DFT results

formula  functional  remark  refractive index at 1550 nm
amorphous Ge<sub>35</sub>Se<sub>45</sub>S<sub>20</sub>  r²SCAN with HSE06's shift  a learned potential made the glass  2.420